the reaction SiCH3* + H* → CH4* + Si* on Si-terminated TiSi(210) (axes b < c < a) | harmonic transition-state theory on optB88-vdW//rev-vdW-DF2 (remark: the same calculation in rev-vdW-DF2 missed its lab check on barriers; a lower path, on which other bonds change too, may exist) | log10 of the forward rate constant in s⁻¹ (200 °C, per site at unit coverages) -8.0 | log10 of the forward rate constant in s⁻¹ (300 °C, per site at unit coverages) -4.0 | log10 of the forward rate constant in s⁻¹ (400 °C, per site at unit coverages) -1.3 | log10 of the backward rate constant in s⁻¹ (300 °C, per site at unit coverages) -6.4
gas-phase ion-pair formation e⁻ + Ni(CO)3(PMe3) → Ni(CO)2(PMe3)⁻ + CO⁺ + e⁻ | B2GP-PLYP-D3(BJ)//ωB97X-D3(BJ) (remark: not checked against measurements; the double hybrid and the other functionals disagree; spin-contaminated) | thermochemical threshold energy at 0 K 16.71 eV